SrPdSb (11-20) (P63/mmc, #194), 11.2 Å thin film by r²SCAN → work function 4.01 eV
TaPd (110) (P4/nmm, #129), 4.6 Å thin film by r2SCAN+SOC → work function 4.31 eV
Ir2CoPt (110) (P4mm, #99), 7.6 Å thin film by vdW-DF2 → work function 5.72 eV
SrMnZrN3 (001) (P21/m, #11), 14.6 Å thin film by vdW-DF2 → work function 2.57 eV
HfTa2NbC4 (11-20) (R3m, #160), 6.3 Å thin film by r²SCAN → work function 3.93 eV
CoNi4Cu3 (11-20) (P3m1, #156), 3.7 Å thin film by r²SCAN → work function 4.40 eV
InAu2SbBi2, slab model of the (11-20) surface, about 9 Å thick, orientation given in the ordered crystal's axes, with tin in place of the outermost indium by GGA-PBEsol → work function 4.28 eV
Sr2Ir2Sn (100) (C2/c, #15), 9.9 Å thin film by HISS → work function 3.01 eV
Ta3Mo4 (101) (I4/mmm, #139), 9.5 Å thin film by GGA-PBEsol → work function 3.87 eV
Ta4AuC2As (11-20) (P-6m2, #187), 8.1 Å thin film by HSE → work function 4.15 eV
Ta4W5 (P-3m1), (10-10) surface, 15.7 Å film by r²SCAN → work function 4.13 eV
Sc5Pt4Zn (110) (P4/mmm, #123), 9.4 Å thin film by GGA-PBEsol → work function 3.71 eV
In2Sb2S3Te3 (Pm, #6), ultrathin sheet, 2-layer by r2SCAN+D3(BJ) (remark: doubtful) → work function 5.20 eV
TaNb2 (001) (I4/mmm, #139), 19.7 Å thin film by DFT-LDA → work function 3.92 eV
Nb3Ge2 (100) (P4/mbm, #127), 6.8 Å thin film by HSE03 → work function 4.24 eV
CaRh2Ge2 (100) (I4/mmm, #139), 4.1 Å thin film by GGA-PBEsol → work function 4.31 eV